With ωB97X-D3(BJ), we obtain for gaseous ZnF⁻ (singlet, anion of: zinc monofluoride) a Zn Hirshfeld charge of -0.45 e and a F Hirshfeld charge of -0.55 e.